Simulation summary

We ran r²SCAN on Cd4ZnTe5 in R3m and found that its energy of the cheapest swap of two unlike atoms is -0.19 eV.